Computed values

Crystal  Symmetry  Method  Formation energy from the elements [eV/atom]
CrSeCl  Pmmn  DFT-r2SCAN  -1.14
MoVC2  P63/mmc  DFT-PBE  -0.22